Computed values

ωB97M-V/SMD//B3LYP-D4 gives the second transition state in the aqueous oxidation of the Si-H bond of SiH(GeH3)F-H (a cluster model of SiGe) by HO2⁻ (3 further explicit waters, etchant at 1 mol/L, multistep oxidation; at this point: H-O forms, Si-H breaks, O-O breaks and H transfer) (remark: probably too high, as this functional overestimates saddles with a long O-O bond) a bond order (Wiberg) of the Si–H linkage to the departing fragment of 0.52, an intrinsic atomic orbital partial charge on the central silicon atom of 1.09 e and an IAO-derived partial atomic charge on the H being displaced of -0.15 e.
r2SCAN+rVV10//rev-vdW-DF2 predicts that the reaction H2* → 2 H* on Mo(321) precovered with 10.8 F per nm² (1.11 nm² cell) (remark: the same calculation in rev-vdW-DF2 missed its lab check on clean surfaces' barriers) has an activation barrier relative to the adsorbed reactant of 0.33 eV, an Ea,rev (from separately adsorbed products) of 0.94 eV and an Ea,app (from the gas-phase reactant) of 0.24 eV.